DFT results

cadmium telluride, B_Cd defect
functional: r2SCAN+rVV10 with HSE06 band edges + a hydrogenic model with r2SCAN's band mass
remark: spin-orbit coupling matters here, and is left out; this method missed its lab check
transition level ε(0/+) measured from the VBM: 1.56 eV
transition level ε(0/+) measured down from the CBM: 0.01 eV

extra Ni atom in organosilicate low-k glass (SiCOH) with one methyl group bonded to each Si, mean of per-cell minimum-energy sites
functional: DD-PBE0 on r2SCAN geometries
remark: not checked against measurements; the glass is a bond-switching model
transition level ε(+/2+) measured from the VBM: 3.27 eV
transition level ε(-/+) measured from the VBM: 6.58 eV

rutile SnO2 [P42/mnm], C on O's site, net spin 0 μB at charge +4 and 1 μB at charge +3, in a metastable form at charge +4 and +3
functional: HISS
remark: it has rearranged away from the named sites; one charge is never the lowest (negative U); the same atoms are lower as another defect; an unsure charge correction; this method missed its lab check
transition level ε(3+/4+) measured from the VBM: 2.51 eV
transition level ε(3+/4+) measured down from the CBM: 1.54 eV

baddeleyite (zirconium oxide), Ti_Zr–O_i pair, energetically preferred configuration in each charge state
functional: r2SCAN
remark: not checked against measurements
transition level ε(0/+) measured from the VBM: 0.68 eV
linear pressure coefficient of ε(+1/0) − E_VBM: 11 meV/GPa
pressure coefficient of the energy separation from the (+1/0) level up to the CBM: -10 meV/GPa

α-germanium monoselenide [Pnma, #62], Nb_Ge defect
functional: HSE06
remark: less sure for a partly filled d or f shell
transition level ε(0/+) measured from the VBM: 0.48 eV
transition level ε(0/+) measured down from the CBM: 0.89 eV
transition level ε(-/0) measured from the VBM: 1.23 eV
transition level ε(-/0) measured down from the CBM: 0.13 eV

zinc-blende ZnS [F-43m], Au on Zn's site
functional: DD-RSH-CAM
remark: spin-orbit coupling matters here, and is left out; less sure for a partly filled d or f shell; this method missed its lab check
transition level ε(0/+) measured from the VBM: 0.62 eV
transition level ε(0/+) measured down from the CBM: 3.47 eV
transition level ε(-/0) measured from the VBM: 1.40 eV
transition level ε(-/0) measured down from the CBM: 2.69 eV
measured: ZnS (phase not stated): defect level above the valence band = 1200 meV, or 1.2 eV (for Au, acceptor)

c-boron nitride, Se_N defect
functional: HSE06 + a hydrogenic model with r2SCAN's band mass
remark: the host's gap may be too narrow; this method missed its lab check
transition level ε(0/+) measured from the VBM: 5.68 eV
transition level ε(0/+) measured down from the CBM: 0.11 eV

IGZO [P2/m, #10], Ga_Zn–V_Zn pair, ordered-cation model, N↑ − N↓ equivalent to 1 μB at q = +2 and 0 μB at q = +1
functional: DD-r2SCAN
remark: one charge is never the lowest (negative U)
transition level ε(+/2+) measured from the VBM: 1.61 eV
transition level ε(+/2+) measured down from the CBM: 2.47 eV

magnesia, C_O defect, spin-polarized, total moment 1 μB at charge state +5 and 0 μB at charge state +4
functional: DD-r2SCAN
remark: it has rearranged away from the named sites; one charge is never the lowest (negative U); an unsure charge correction
transition level ε(4+/5+) measured from the VBM: 1.15 eV
transition level ε(4+/5+) measured down from the CBM: 7.47 eV

cubic Sc2O3 [Ia-3], Mg on Sc's site next to Zr on Sc's site, in its lowest form at each charge
functional: DD-r2SCAN
remark: the pair may not be bound; not checked against measurements
transition level ε(2-/0) measured from the VBM: 6.05 eV
linear pressure coefficient of ε(0/-2) − E_VBM: 17 meV/GPa
pressure coefficient of the energy separation from the (0/-2) level up to the CBM: -9 meV/GPa

zinc-blende GaP [F-43m], Cd on Ga's site next to a vacancy of P, in its lowest form at each charge
functional: r2SCAN
remark: the spin is unsure; not checked against measurements
transition level ε(2-/-) measured from the VBM: 1.41 eV
linear pressure coefficient of ε(-1/-2) − E_VBM: -8 meV/GPa
pressure coefficient of the energy separation from the (-1/-2) level up to the CBM: -11 meV/GPa

silicon carbodiimide nitride [Aea2, #41], Sn_C defect
functional: r2SCAN with HSE06 band edges
remark: the host's gap may be too narrow
transition level ε(-/0) measured from the VBM: 2.77 eV
transition level ε(-/0) measured down from the CBM: 3.01 eV
transition level ε(2-/-) measured from the VBM: 3.52 eV
transition level ε(2-/-) measured down from the CBM: 2.25 eV